DFT results

According to DFT-r2SCAN, CuAl₅Se₈ (F4̄3m) has a VB1–VB2 splitting of 0.00 eV. At the r2SCAN+rVV10 shifted to the HSE06 gap level, CH₄FrN₃ (Pnma) shows an energy at which direct absorption first reaches 1 per micrometre of 5.35 eV, a calculated onset energy in excess of the band gap E_g of 0.33 eV, an energy at which direct absorption first reaches 10 per micrometre of 5.74 eV, an absorption coefficient at 589 nm from direct transitions of 0.00 per μm and a η_max of an ideal 0.5 μm thick solar cell (direct transitions only) of 0.0 %. According to r2SCAN+U shifted to the HSE06 gap, InGaCrF₆ (C2) has an energy at which direct absorption first reaches 1 per micrometre of 3.78 eV, a calculated onset energy in excess of the band gap E_g of 0.08 eV, an energy at which direct absorption first reaches 10 per micrometre of 5.73 eV, an absorption coefficient at 589 nm from direct transitions of 0.00 per μm and a η_max of an ideal 0.5 μm thick solar cell (direct transitions only) of 0.3 %. According to DFT-r2SCAN, CuZnAuF₆ (C2/c) has an electron DOS mass m_de of 8.6 m_e, a N_C (300 K) of 6.3e+20 per cm³, an E(next same-spin CB) − E(lowest CB) of 0.00 eV, a hole mass of 43 m_e, a density-of-states mass m_d* for holes of 18 m_e and a 300 K effective density of valence-band states N_V of 2e+21 per cm³. According to DFT-r2SCAN, Sr6IrAg (P-31c) has a shortest Sr–Ir bond length of 2.94 Å and a shortest Sr–Ag bond length of 3.21 Å. According to r2SCAN+rVV10, ordered LiMg₀.₅Hg₀.₅I₃ (R3) has a shortest Hg–I bond length of 2.75 Å, a shortest Li–I bond length of 2.78 Å and a shortest Mg–I bond length of 2.81 Å. At the DFT-r2SCAN level, BaPdO₃ (C2/m) shows a B_0 of 83 GPa. At the DFT-r2SCAN level, Ba₂Rh₅As₄ (Fmmm) shows a shortest Rh–As bond length of 2.47 Å and a shortest Ba–As bond length of 3.37 Å.